PBEsol run on Ta2Ag9Ni (I4/mmm), I4/mmm order with 56% unlike pairs finished: ΔHf = 0.29 eV per atom
r2SCAN run on Ta₄Al₃ (#139) finished: density of states within about 0.2 eV of the Fermi energy = 0.581 states/eV per atom
r2SCAN run on Ca2Au2Ga3Al (Cm), +2.4% uniaxial strain along [100] finished: density of states within about 0.2 eV of the Fermi energy = 0.277 states/eV per atom, energy relative to the unstrained structure = 3.822 meV atom⁻¹, axial stress under uniaxial loading (tensile positive) = 2.710 GPa
r2SCAN run on In₂AlPAs₂ (#156), at 3 gigapascals finished: conduction-band effective mass = 0.09 mₑ
PBEsol run on Heusler TiNi₂Al, (001) biaxial strain, ε = -1.6% finished: volume = 12.2 A^3/atom
HSE06 run on W₂MoCo₂Ni₇ (#12), (010) biaxial strain, ε = -4.5% finished: density of states within about 0.4 eV of the Fermi energy = 0.605 states/eV per atom
HSE06+D3(BJ) run on C6H14O5 (C2), at 4.5 GPa finished: computed bandgap energy = 7.73 eV
r2SCAN run on RhCu₂Al₄ (#65), (001) biaxial strain, ε = -1% finished: a = 6.017 Å, lattice parameter b = 8.012 Å, cell parameter along the c axis = 4.085 Å, calculated density = 5.699 g/cc, average distance from each atom to its closest neighbor = 2.504 Å, min. Cu–1NN distance = 2.503 Å
PBEsol run on Sc₂OsNi (#123) finished: volume = 15.7 A^3/atom
HSE06 run on In₂CS (#122) finished: a = 5.550 Å, cell parameter along the c axis = 10.70 Å, calculated density = 5.513 g/cc, average distance from each atom to its closest neighbor = 2.283 Å, min. In–1NN distance = 2.171 Å, maximum distance from In to its first-shell neighbors = 2.171 Å
r2SCAN run on CrPt2Cd (P4/mmm), +2.4% uniaxial strain along [110] finished: net magnetization = 0.00 Bohr magnetons per atom
PBEsol run on UPt₂Si₂ (#139) finished: maximum site-projected spin moment = 1.944 μ_B [experiment: UPt2Si2 (P4/nmm): ordered moment 1.67 μB (for U)]